Calculated properties

[r²SCAN] ZnPdLa₂O₆ (R3̄, rhombohedral), neutral Pd-on-La antisite defect (PdLa), 30-site supercell, all Δμ = 0 relative to the elemental phases: defect formation energy = 10.31 eV
[r²SCAN] La2NiRuO6 (P21/c), (010) surface, 5.6 Å film: largest spin moment on one atom = 1.563 μB
[PBEsol+DMFT] (0001)-oriented Au₂Co₃Ta₂ surface (R3̄m, rhombohedral), slab thickness = 13.3 Å: largest lasting moment of a d shell in the paramagnet = 0.560 μB, largest instantaneous moment of a d shell = 1.517 μB, mass enhancement of the quasiparticles = 1.434
[PBEsol+DMFT] (110)-oriented PtCo surface (I4₁/amd, tetragonal), slab thickness = 9.2 Å: largest lasting moment of a d shell in the paramagnet = 1.782 μB, largest instantaneous moment of a d shell = 1.965 μB
[PBEsol] Ga₂CuIr₂FeHf₂ (P4̄m2, tetragonal), Hf-site Zr (ZrHf), doped with 12.5% zirconium: density of states within about 0.4 eV of the Fermi level = 0.468 states/eV per atom, spin polarisation near the Fermi level = 20.56 %, net spin moment of the cell = 1.739 μB, largest spin moment on one atom = 0.576 μB
[PBEsol] Cu₁₁CrPd₄ (Pmmm, orthorhombic), mid pair: density of states within about 0.4 eV of the Fermi level = 0.462 states/eV per atom, spin polarisation near the Fermi level = 34.46 %, net spin moment of the cell = 6.695 μB, largest spin moment on one atom = 2.960 μB, interaction energy of the pair (negative for attraction) = -0.062 eV
[PBEsol+DMFT] BiCuCaBaO₅ (P4mm, tetragonal): largest lasting moment of a d shell in the paramagnet = 0.011 μB, largest instantaneous moment of a d shell = 0.402 μB
[r²SCAN] LaYSbTe (R3m), Mn substituting for Sb, 1 in 7: lattice constant a = 4.458 Å, lattice constant c = 22.04 Å, mean distance from the doped site to its 6 nearest neighbours = 2.788 Å, change in volume per atom = -1.740 %
[LDA] SnPbAg₂Cl₆ (R3, rhombohedral), neutral Ag vacancy defect (VAg) (site 1 of 2), 30-atom host supercell (remark: doubtful: the moment doesn't fit the electron count, so bands are partly filled on this k-mesh): theoretical widest gap near the Fermi level = 2.091 eV, theoretical gap between filled and empty levels = 0.000 eV
[PBEsol] AuPdCs₂O₄ (Amm2, orthorhombic), neutral Cs self-interstitial (Csᵢ), 32-site supercell, all Δμ = 0 relative to the elemental phases: defect formation energy = -1.83 eV
[PBEsol+DMFT] (010)-oriented Zn₆MnMg surface (Amm2, orthorhombic), slab thickness = 8.3 Å: largest lasting moment of a d shell in the paramagnet = 2.105 μB, largest instantaneous moment of a d shell = 2.657 μB
[HSE12s] BaIrPdO6 (P312), (11-20) surface, 5.2 Å film: largest spin moment on one atom = 0.698 μB
[B3PW91] HgCd₅S₂Se₄ (P1, triclinic): theoretical band gap = 1.67 eV
[DD-r²SCANH] BeTe (F-43m): theoretical widest gap near the Fermi level = 3.130 eV, theoretical gap between filled and empty levels = 3.130 eV; vs experimental value: band gap = 2.8 eV (indirect)
[PBEsol] RhIrMg₄Ge₂ (P6̄m2, hexagonal) (remark: doubtful): density of states within about 0.4 eV of the Fermi level = 0.280 states/eV per atom
[HSE06] nickel gallate (I4₁/amd, tetragonal), Ga-site Pb (PbGa), site fraction 1/8: net spin moment of the cell = 7.111 μB, largest spin moment on one atom = 1.744 μB
[PBEsol] ordered Mg₀.₅Zn₁.₅Rh (P2₁/m, monoclinic): density of states within about 0.4 eV of the Fermi level = 0.385 states/eV per atom
[r²SCAN+SOC] anticotunnite magnesium silicide, Mg-site Ba (BaMg) (12-fold site), site fraction 1/16: density of states within about 0.4 eV of the Fermi level = 0.246 states/eV per atom
[LDA] CoCaSb₂, thin (101)-oriented layer, thickness ≈ 8 Å, indices referred to the ordered cell, P substituted for the outermost Sb: work function = 4.39 eV
[r²SCAN] HC₂N₃ (Cmc2₁, orthorhombic), neutral N self-interstitial (Nᵢ), 48-site supercell, all Δμ = 0 relative to the elemental phases: defect formation energy = 7.27 eV
[r²SCAN] Mg5Ag2Zn (Pbam), Cu substituting for Zn, 1 in 4: density of states within about 0.4 eV of the Fermi level = 0.278 states/eV per atom
[PET-OMat-S (machine-learned potential)] (010)-oriented AlCuSSe surface (Cc, monoclinic), slab thickness = 15.3 Å: surface energy = 0.42 J/m2
[r²SCAN+rVV10] zinc metasilicate (R32, rhombohedral), neutral interstitial H atom (Hᵢ), 40-atom host supercell: theoretical widest gap near the Fermi level = 3.799 eV, theoretical gap between filled and empty levels = 0.000 eV
[SevenNet-0 (machine-learned potential)] Ba2AuCu (R3m), (11-20) surface, 6.8 Å film: surface energy = 0.32 J/m2